Computed values

HexSH adsorbed on W(110), with half a layer of O in threefold hollows (2×1), coverage 0.88 per nm², intact; rev-vdW-DF2 (remark: at best metastable, as a reacted form is lower in r2SCAN+rVV10); shortest S_ads–W_surf bond distance 2.44 Å